First-principles data

When PbB2SO2F2 (space group Cm) is calculated with HSE06+BSE, the binding energy E$_{bind}$ of the lowest momentum-direct exciton is 0.486 eV, the energy of the first bright exciton is 3.645 eV and the RI at 589 nm (incl. excitons) is 2.266.
We ran G0W0+BSE on RbSr2TaO5 (space group Immm) and found that its binding energy E$_{bind}$ of the lowest momentum-direct exciton is 1.065 eV, its energy of the first bright exciton is 5.127 eV and its RI at 589 nm (incl. excitons) is 1.982.
In experiments on SrMoO4 (I41/a), the refractive index is 1.91 (at 589 nm). We ran HSE06+BSE on scheelite-type strontium molybdate(VI) and found that its binding energy E$_{bind}$ of the lowest momentum-direct exciton is 1.750 eV, its energy of the first bright exciton is 3.852 eV and its RI at 589 nm (incl. excitons) is 2.022.
We ran HSE06+BSE on LiAgTa$_2$O$_6$ (lithium silver tantalum oxide) (space group #146) and found that its binding energy E$_{bind}$ of the lowest momentum-direct exciton is 0.392 eV, its energy of the first bright exciton is 3.615 eV and its RI at 589 nm (incl. excitons) is 2.305.
In the lab, MgTiO3 (R-3) shows a refractive index of 2.19 (geikielite (hexagonal), mean index). When ilmenite-type magnesium titanium trioxide is calculated with HSE06+BSE, the binding energy E$_{bind}$ of the lowest momentum-direct exciton is 0.934 eV, the energy of the first bright exciton is 4.410 eV and the RI at 589 nm (incl. excitons) is 2.227.
When hafnium(IV) silicate (space group #141) (under biaxial strain of +3% in the (001) plane) is calculated with HSE06+BSE, the binding energy E$_{bind}$ of the lowest momentum-direct exciton is 1.077 eV, the energy of the first bright exciton is 6.143 eV and the RI at 589 nm (incl. excitons) is 1.981.
When SnTl2Se2O8 (space group R-3m) is calculated with HSE06+BSE, the binding energy E$_{bind}$ of the lowest momentum-direct exciton is 0.652 eV, the energy of the first bright exciton is 3.916 eV and the RI at 589 nm (incl. excitons) is 2.248.
We ran G0W0+BSE on tetragonal potassium azide and found that its binding energy E$_{bind}$ of the lowest momentum-direct exciton is 3.018 eV, its energy of the first bright exciton is 6.950 eV and its RI at 589 nm (incl. excitons) is 1.602.
Experimentally, MgTi2O5 (Cmcm) has a refractive index of 2.19 (at 589 nm, middle principal value). We ran HSE06+BSE on karrooite (magnesium dititanate) and found that its binding energy E$_{bind}$ of the lowest momentum-direct exciton is 0.606 eV and its RI at 589 nm (incl. excitons) is 2.303.
When NaGeO6I (space group P312) (-2% biaxial strain in the (0001) plane) is calculated with HSE06+BSE, the binding energy E$_{bind}$ of the lowest momentum-direct exciton is 1.564 eV, the energy of the first bright exciton is 4.458 eV and the RI at 589 nm (incl. excitons) is 1.848.
We ran HSE06+BSE on Rb$_2$LiScF$_6$ (rubidium lithium scandium fluoride) (space group #225) and found that its binding energy E$_{bind}$ of the lowest momentum-direct exciton is 3.196 eV, its energy of the first bright exciton is 6.547 eV and its RI at 589 nm (incl. excitons) is 1.557.
In the lab, CaCl2 (phase not stated) shows a refractive index of 1.52 (orthorhombic). When calcium dichloride (space group #164) is calculated with HSE06+BSE, the binding energy E$_{bind}$ of the lowest momentum-direct exciton is 1.082 eV, the energy of the first bright exciton is 5.936 eV and the RI at 589 nm (incl. excitons) is 1.820.
We ran HSE06+BSE on wurtzite beryllium monosulfide (at a pressure of 8 GPa) and found that its binding energy E$_{bind}$ of the lowest momentum-direct exciton is 0.412 eV and its RI at 589 nm (incl. excitons) is 2.509.
Measurements on unstrained La2O3 (P-3m1) find a refractive index of 1.89 (at 2000 nm). When hexagonal La2O3 (space group P-3m1) (+3.6% shear strain between [0001] and [11-20]) is calculated with G0W0+BSE (remark: doubtful), the binding energy E$_{bind}$ of the lowest momentum-direct exciton is 0.531 eV and the RI at 589 nm (incl. excitons) is 2.177.
When sodium magnesium orthophosphate (space group #82) (at a pressure of 20 GPa) is calculated with HSE06+BSE, the binding energy E$_{bind}$ of the lowest momentum-direct exciton is 1.456 eV and the RI at 589 nm (incl. excitons) is 1.579.
We ran HSE06+BSE on AlBN$_2$ (space group #8) (under biaxial strain of +1% in the (100) plane) and found that its binding energy E$_{bind}$ of the lowest momentum-direct exciton is 0.365 eV, its energy of the first bright exciton is 4.288 eV and its RI at 589 nm (incl. excitons) is 2.338.